Mg<sub>3</sub>Zn<sub>8</sub>Ga (Cm), point defect V<sub>Mg</sub><sup>0</sup> (next to 1 Ga, 3 Mg and 12 Zn), 36-atom supercell / r2SCAN+D3(BJ)-ATM / electronic DOS in a window of about ±0.4 eV centered on the Fermi energy 0.279 states/eV per atom
EuGe2-type BaSi<sub>2</sub>, point defect Au<sub>i</sub><sup>0</sup>, 27-atom supercell / r2SCAN / electronic DOS in a window of about ±0.4 eV centered on the Fermi energy 0.266 states/eV per atom
BaScP<sub>2</sub>O<sub>8</sub> (P-3m1), point defect H<sub>i</sub><sup>0</sup>, 36-atom supercell / r2SCAN / electronic DOS in a window of about ±0.4 eV centered on the Fermi energy 0.566 states/eV per atom
CrTiZrN<sub>3</sub> (I4mm) / HSE06 / electronic DOS in a window of about ±0.4 eV centered on the Fermi energy 0.268 states/eV per atom / spin polarization P close to the Fermi level -7.01 % / maximum site-projected spin moment 2.827 Bohr magnetons
tetragonal SrCuO<sub>2</sub>, point defect Zn<sub>Cu</sub>, 1 out of 8 / HSE06 / electronic DOS in a window of about ±0.4 eV centered on the Fermi energy 0.120 states/eV per atom
MnFe<sub>5</sub>Ge<sub>3</sub> (P-31m), point defect Ti<sub>Mn</sub> (8-fold site), 1 out of 4 / r2SCAN / electronic DOS in a window of about ±0.4 eV centered on the Fermi energy 0.668 states/eV per atom / spin polarization P close to the Fermi level -45.76 % / total spin magnetic moment of the cell 56.25 Bohr magnetons / maximum site-projected spin moment 3.320 Bohr magnetons
IrCoCu2Al6 (P3m1) / BLYP / electronic DOS in a window of about ±0.4 eV centered on the Fermi energy 0.277 states/eV per atom
FeBiO<sub>4</sub> (Cmmm) / LDA / electronic DOS in a window of about ±0.4 eV centered on the Fermi energy 0.510 states/eV per atom / spin polarization P close to the Fermi level -22.29 % / maximum site-projected spin moment 3.460 Bohr magnetons
Y<sub>2</sub>NbIr<sub>4</sub>Si<sub>3</sub> (P-4m2) / PBEsol / electronic DOS in a window of about ±0.4 eV centered on the Fermi energy 0.567 states/eV per atom
Ba<sub>2</sub>NiO<sub>4</sub> (I4/mmm), point defect V<sub>Ni</sub><sup>0</sup>, 35-atom supercell / r2SCAN+rVV10 / electronic DOS in a window of about ±0.4 eV centered on the Fermi energy 0.687 states/eV per atom / spin polarization P close to the Fermi level -34.92 % / total spin magnetic moment of the cell 3.91 Bohr magnetons / maximum site-projected spin moment 0.761 Bohr magnetons
MgLa2Al7 (P-4m2), Pb substituting for Al (site 2 of 5), 1 in 28 / r2SCAN+SOC / electronic DOS in a window of about ±0.4 eV centered on the Fermi energy 0.448 states/eV per atom
Zr3AuC (Cmcm), neutral Au-on-Zr antisite (14-fold site), 30-atom cell / r2SCAN / electronic DOS in a window of about ±0.4 eV centered on the Fermi energy 0.644 states/eV per atom
Hf<sub>3</sub>AlN<sub>2</sub> (P6<sub>3</sub>/mmc), point defect Ge<sub>Al</sub>, 1 out of 8 / r2SCAN+SOC / electronic DOS in a window of about ±0.4 eV centered on the Fermi energy 0.294 states/eV per atom
ZrV<sub>3</sub>Mo<sub>2</sub>Ge<sub>4</sub> (Amm2) / LDA / electronic DOS in a window of about ±0.4 eV centered on the Fermi energy 0.857 states/eV per atom
PdAu<sub>5</sub>In<sub>2</sub> (Pbam), point defect Zn<sub>In</sub>, with 25% zinc / HSEsol / electronic DOS in a window of about ±0.4 eV centered on the Fermi energy 0.278 states/eV per atom
Ti<sub>3</sub>Pt<sub>2</sub>PdZn<sub>2</sub>Al (Amm2) / r2SCAN / electronic DOS in a window of about ±0.4 eV centered on the Fermi energy 0.614 states/eV per atom
LaOs<sub>2</sub>B<sub>2</sub> (Fddd), point defect La<sub>Os</sub><sup>0</sup>, 30-atom supercell / PBEsol / electronic DOS in a window of about ±0.4 eV centered on the Fermi energy 0.345 states/eV per atom
Ca<sub>2</sub>Cu<sub>4</sub>ZnSi<sub>3</sub> (P-4m2), point defect V<sub>Si</sub><sup>0</sup> (4-fold site), 30-atom supercell / r2SCAN / electronic DOS in a window of about ±0.4 eV centered on the Fermi energy 0.408 states/eV per atom
IrPd<sub>3</sub>As<sub>8</sub> (R-3), point defect Si<sub>As</sub> (next to 1 As and 3 Pd), 1 out of 16 / HISS / electronic DOS in a window of about ±0.4 eV centered on the Fermi energy 0.271 states/eV per atom
B2 CoSi / PBEsol / electronic DOS in a window of about ±0.4 eV centered on the Fermi energy 0.690 states/eV per atom / spin polarization P close to the Fermi level -36.44 % / maximum site-projected spin moment 0.502 Bohr magnetons
ZrIr<sub>2</sub>Ni (P4/mmm), point defect Ag<sub>Ni</sub>, 1 out of 8 / MS-B86bl / electronic DOS in a window of about ±0.4 eV centered on the Fermi energy 0.757 states/eV per atom
BaMg2Zn2Ge2 (R-3m), Si substituting for Ge, 1 in 8 / r2SCAN (remark: doubtful) / electronic DOS in a window of about ±0.4 eV centered on the Fermi energy 0.208 states/eV per atom
β-Mn-type Mo<sub>3</sub>Al<sub>2</sub>C, point defect Ge<sub>C</sub>, 1 out of 4 / r2SCAN / electronic DOS in a window of about ±0.4 eV centered on the Fermi energy 0.584 states/eV per atom
mu-Ta<sub>7</sub>Ni<sub>6</sub>, point defect Nb<sub>Ta</sub> (15-fold site), 1 out of 28 / BEEF-vdW / electronic DOS in a window of about ±0.4 eV centered on the Fermi energy 0.960 states/eV per atom
CoAl<sub>3</sub> (Cmcm) / r2SCAN+rVV10 / electronic DOS in a window of about ±0.4 eV centered on the Fermi energy 0.280 states/eV per atom
NbRhP (Pnma), point defect V<sub>P</sub><sup>0</sup>, 24-atom supercell / optPBE-vdW / electronic DOS in a window of about ±0.4 eV centered on the Fermi energy 0.586 states/eV per atom
ordered Sn<sub>0.375</sub>Ge<sub>0.375</sub>Si<sub>0.25</sub> (R3m), point defect V<sub>Si</sub><sup>0</sup> (site 2 of 2), 32-atom supercell / r2SCAN-L (remark: doubtful: a label or description may not fit the structure that was computed) / electronic DOS in a window of about ±0.4 eV centered on the Fermi energy 0.235 states/eV per atom
Sc<sub>6</sub>Sn<sub>2</sub>O (P-3m1), point defect H<sub>i</sub><sup>0</sup>, 27-atom supercell / r2SCAN-L / electronic DOS in a window of about ±0.4 eV centered on the Fermi energy 1.072 states/eV per atom
Sc<sub>7</sub>Rh<sub>2</sub>Se<sub>2</sub> (Imm2) / HISS / electronic DOS in a window of about ±0.4 eV centered on the Fermi energy 0.422 states/eV per atom
Nb<sub>5</sub>Sn (C2/m), point defect Sb<sub>Sn</sub>, 1 out of 4 / vdW-DF2 / electronic DOS in a window of about ±0.4 eV centered on the Fermi energy 0.942 states/eV per atom
MgIr<sub>2</sub>Sn<sub>2</sub> (Pmmn), point defect V<sub>Mg</sub><sup>0</sup>, 30-atom supercell / PBEsol / electronic DOS in a window of about ±0.4 eV centered on the Fermi energy 0.426 states/eV per atom
Pd14SnSb (P4/mmm), neutral Sn-on-Pd antisite (site 4 of 5), 32-atom cell / SOGGA11 / electronic DOS in a window of about ±0.4 eV centered on the Fermi energy 0.874 states/eV per atom